formula	space group	system	theory	remark	result
LaBi2AlO6	R3	-	DD-r2SCANH	-	computed widest gap near the Fermi level 4.387 eV; computed gap between filled and empty levels 4.387 eV
Pb2HgS3	C2/m	(100) surface, 18.0 Å film	SCAN+rVV10	-	computed band gap 0.70 eV
MgSc3S	Pm-3m	manganese-for-magnesium substitution, on 1 of 8 sublattice sites	SOGGA	doubtful	density of states within about 0.4 eV of the Fermi level 0.863 states/eV per atom
CrSb3Se4S4	C2/m	-	r2SCAN+rVV10+SOC	-	density of states within about 0.4 eV of the Fermi level 0.284 states/eV per atom; largest spin moment on one atom 2.810 μB; largest orbital moment on one atom, in size 0.015 μB